Q: What does rev-vdW-DF2 give for an atomic Mo adsorbate on the Si termination of Mo₃Si(110) after preadsorption of O to an areal density of 14.8 atoms/nm² (supercell area of 1.35 nm²) (remark: the surface itself rearranges; the layer rearranges into a lower form than its reference; the layer has a lower arrangement that the search missed)?
A: The nearest-neighbor distance from adsorbate Mo to surface Mo is 2.46 Å and the shortest Mo–Si bond length between adsorbate and surface is 2.62 Å.